Calculated properties

## GaAl$_3$Ba$_6$Ge$_2$Si$_2$ (space group P1, No. 1)
MACE-MPA-0 (machine-learned potential) results
mixing energy relative to Ba$_3$Al$_2$GeSi and Ba$_3$Ga$_2$GeSi in the C2/c structure: -0.202 meV atom⁻¹